DFT results

[r²SCAN] La3Pd4Ge4 in C2/m, Ga substitutional on Ge (5-fold site), 1 in every 12 substituted: unit-cell edge length a = 6.126 Å, b-axis lattice constant = 25.24 Å, c = 4.240 Å, average distance from the dopant site to its 5 nearest neighbors = 2.543 Å, change in average atomic volume = -0.054 %